Calculated properties

PET-OMat-S+D3(BJ) (machine-learned potential) run on cubic perovskite NbKO3, +2.25% shear deformation between [001] and [110] finished: strain energy = 1.850 meV atom⁻¹, shearing stress (τ) = 1.995 GPa